Computed values

Formula, Symmetry, Method, Lowest optical phonon at the zone centre (negative if imaginary) [cm⁻¹], Mean electronic relative permittivity, Long-wavelength refractive index (mean over directions), Birefringence (extraordinary less ordinary index)
ZrK2TeO6, Fm-3m, r2SCAN, 143.6, 3.955, 1.989, 0.000